DFT results

Formula  Case  Method  Remark  Result
B3-type ZnO with cation-site occupancies of 25% Na and 25% In  unstressed, disorder represented by a single Zn24Na12In12O48 quasirandom cell  r2SCAN+rVV10  not checked against measurements  lattice constant a 4.752 Å
Zr-doped layered hexagonal AlN with charge-compensating cation vacancies (Zr on 6.25%, vacancies on 2.08% of cation sites), layers held flat  pinned to the wurtzite polymorph's (0001) surface mesh, biaxial in-plane strain of +2%, cation disorder from a single Al44Zr3N48 SQS  r2SCAN+rVV10  not checked against measurements  lattice constant a 3.212 Å; lattice constant c 4.334 Å